According to r2SCAN+rVV10, Hg3HfTe2F6 (space group P-3m1) has a conduction-band effective mass of 0.61 m_e.
At the r2SCAN+rVV10 level, BiSbF8 (space group P21/m) shows a conduction-band effective mass of 0.87 m_e.
According to DFT (r2SCAN), Li₂AgAsS₄ (space group I-42m) has a conduction-band effective mass of 0.76 m_e.
According to r2SCAN+rVV10, C₇H₁₂O₂ (space group P2₁) has a conduction-band effective mass of 9.00 m_e.
According to DFT (r2SCAN), lambda-NdBO₃ has a conduction-band effective mass of 1.80 m_e.
According to DFT (r2SCAN), RbHf2(PO4)3 (space group R-3c) has a conduction-band effective mass of 3.40 m_e.
At the r2SCAN+U+rVV10 level, FeI₂Br (space group Imm2) shows a conduction-band effective mass of 1.50 m_e.
At the r2SCAN+rVV10 level, KMgBr₂Cl (space group P2₁/m) shows a conduction-band effective mass of 0.36 m_e.